Computed values

optB88-vdW//rev-vdW-DF2 run on dissociation of adsorbed EtCp into cyclo[C(CHCH3)CHCHCHCH]* and H* on the Mo(110) surface (remark: the same calculation in rev-vdW-DF2 missed its lab check) finished: activation energy (E_a) relative to the adsorbed reactant state = 0.17 eV